First-principles data

Calculations on wurtzite GaN with Sc on 33.3% of the cation sites ((0001) film at -3% biaxial strain, one quasi-random Ga32Sc16N48 cell, lowest unconstrained path found for polarization reversal in 48 formula units) with r2SCAN+rVV10 (remark: not checked against measurements) yield a ferroelectric switching barrier of 94.7 meV per formula unit.

Calculations on Cr-doped polar orthorhombic ZrO2 (Pca2₁) with Cr on 12.5% of cation sites and charge-compensating vacancies on 3.12% of O sites (zero stress, single Zr28Cr4O62 SQS, homogeneous polarization switching via Pbcm, O ions crossing the cation planes) with r2SCAN+rVV10 (remark: not checked against measurements; includes an atom's hop to another site) yield a ferroelectric switching barrier of 149.1 meV per formula unit, an energy of the polarization-reversed state with respect to the starting state, for a fixed dopant arrangement of 23.2 meV per formula unit and a c-axis spontaneous polarization, half the polarization change on switching of 75.0 μC/cm2.

With r²SCAN, we obtain for Ga-doped polar orthorhombic Hf0.5Zr0.5O2 (Pca2₁) with Ga on 6.25% of cation sites and charge-compensating vacancies on 1.56% of O sites ((001)-oriented film at 0% epitaxial strain, biaxial, one Hf15Zr15Ga2O63 special quasirandom structure, uniform switching through the Pbcm phase, oxygen ions passing through the cation planes) (remark: not checked against measurements) a ferroelectric switching barrier of 158.2 meV per formula unit, an energy of the polarization-reversed state with respect to the starting state, for a fixed dopant arrangement of 7.2 meV per formula unit and a c-axis spontaneous polarization, half the polarization change on switching of 72.5 μC/cm2.

Calculations on w-GaN:Lu with Lu at 8.33% of cation sites (film orientation (0001), -2% biaxial strain, single quasi-random Ga44Lu4N48 supercell, lowest unconstrained path located for switching 48 formula units) with r2SCAN+rVV10 (remark: not checked against measurements) yield a ferroelectric switching barrier of 116.5 meV per formula unit.

Calculations on polar orthorhombic (Pca21) HfO2 with Mg on 6.25% of the cation sites and compensating vacancies on 3.12% of the O sites (stress-free, one quasi-random Hf30Mg2O62 cell, uniform polarization reversal with the polar and spacer layers swapping roles) with r²SCAN (remark: not checked against measurements; another path to the same state is lower) yield a ferroelectric switching barrier of 89.7 meV per formula unit.

Calculations on wurtzite Al0.67Sc0.33N co-doped with Mg (8.33% of cation sites) and Ti (8.33% of cation sites) (cell relaxed to zero stress, single Al24Sc16Ti4Mg4N48 SQS, lowest-energy polarization inversion path found with no imposed uniformity, 48 f.u.) with r2SCAN+rVV10 (remark: not checked against measurements) yield a ferroelectric switching barrier of 18.5 meV per formula unit.

Calculations on polar orthorhombic (Pca21) HfO2 ((001) film at -1% biaxial strain, uniform polarization reversal with the polar and spacer layers swapping roles) with RPA@r2SCAN on r2SCAN+rVV10 geometries (remark: not checked against measurements) yield a ferroelectric switching barrier of 86.6 meV per formula unit.

With GGA-PBEsol, we obtain for polar orthorhombic (Pca21) HfO2 with Zr on 25% of the cation sites, with the dopants filling adjacent cation planes in turn, normal to the polar phase's b axis (stress-free, Hf24Zr8O64 cell, uniform polarization reversal with the polar and spacer layers swapping roles) (remark: not checked against measurements; another path to the same state is lower) a ferroelectric switching barrier of 93.8 meV per formula unit.